Computed values

diamond cubic Si, interstitial Zr, charge +1, spin 3/2, about Td symmetry, nucleus: Si with 4 Si at 2.32 to 2.35 Å, 4.84 Å from the atom with the most spin, mean of 4 alike | r²SCAN on HSE06 geometries (remark: the isotropic part lacks core polarization) | isotropic HFCC of ²⁹Si: -8.82 MHz | axial component b of the ²⁹Si hyperfine tensor (A∥ = a + 2b): -0.40 MHz
3C-SiC, interstitial H neighboring a Si-site vacancy, 3C polytype, charge 0, spin 3/2, about C3v symmetry, nucleus: Si with 4 C at 1.88 to 1.89 Å, 4.61 Å from the atom with the most spin, mean of 3 alike | DD-PBE0 on HSE06 geometries (remark: a state with opposed spins is lower; not HSE06's ground state; the isotropic part lacks core polarization) | isotropic HFCC of ²⁹Si: -1.98 MHz | axial component b of the ²⁹Si hyperfine tensor (A∥ = a + 2b): -0.48 MHz